Computed values

Within DD-PBE0 on HSE06 geometries, Ir in an interstitial position in beta-trisilicon tetranitride (P6₃/m) (charge +1, spin 1, about S6 symmetry, nucleus: Si with 4 N at 1.71 to 1.76 Å, 2.81 Å from the atom with the most spin, mean of 6 alike) (remark: the isotropic part lacks core polarization) is found to have a Fermi-contact hyperfine coupling a for silicon-29 of 0.64 MHz and an anisotropic ²⁹Si hyperfine constant b (A∥ = a + 2b) of -0.51 MHz.
A Si–C defect pair (Si_C–C_Si) in 4H-carborundum (4H polytype, charge +1, spin 1/2, on the hexagonal site of C and the quasi-cubic site of Si, about Cs symmetry, nucleus: Si with 1 C at 1.84 Å and 3 Si at 2.21 to 2.27 Å, part of the defect and with the most spin) was studied in PBEsol on HSE06 geometries (remark: the isotropic part lacks core polarization), where its Fermi-contact hyperfine coupling a for silicon-29 equals -23.7 MHz and its anisotropic ²⁹Si hyperfine constant b (A∥ = a + 2b) equals -36.4 MHz.
Au on Si's site next to interstitial Cr in diamond cubic Si (Fd-3m) (charge -1, spin 2, about Cs symmetry, nucleus: Si with 3 Si at 2.34 to 2.36 Å, 1 Au at 2.48 Å and 1 Cr at 2.68 Å, 2.68 Å from the atom with the most spin, mean of 2 alike) was studied in r2SCAN on HSE06 geometries (remark: sensitive to the k-mesh; the isotropic part lacks core polarization), where its Fermi-contact hyperfine coupling a for silicon-29 equals 29.6 MHz and its anisotropic ²⁹Si hyperfine constant b (A∥ = a + 2b) equals 3.62 MHz.
Within DFT-HSE06, Mn on Hf's site in HfSiO4 (I41/amd) (charge +2, spin 5/2, about Cs symmetry, nucleus: Si with 4 O at 1.60 to 1.64 Å, 3.51 Å from the atom with the most spin) (remark: the isotropic part lacks core polarization) is found to have a Fermi-contact hyperfine coupling a for silicon-29 of 9.37 MHz and an anisotropic ²⁹Si hyperfine constant b (A∥ = a + 2b) of 0.35 MHz.